Calculated properties

| compound | symmetry | case | theory | result | experimental value |
|---|---|---|---|---|---|
| KNbO3 | Amm2 | at 5 GPa | HSE06+BSE | RI at 589 nm (incl. excitons) 2.381 | KNbO3 (Amm2) at ambient pressure: refractive index 2.3 |
| RePt3S8 | C2/m | - | rev-vdW-DF2 | formation energy per atom -0.41 eV per atom | - |
| magnesium aluminate | Cmce | - | DFT (PBEsol) | formation energy per atom -2.94 eV per atom | MgAl2O4 (spinel, Fd-3m): formation enthalpy -2299.3 kJ/mol (298 K) |
| Mg2Ti2Ir2InAl | P-4m2 | +1% isotropic strain within the (001) plane | hybrid DFT (HSE06) | calculated VBM–CBM gap 1.28 eV | - |